Calculated properties

formula & space group & method & formation energy [eV per atom] \\
\hline
Rh$_4$Rb$_2$SiAs$_3$ & Amm2 & r²SCAN & -0.7 \\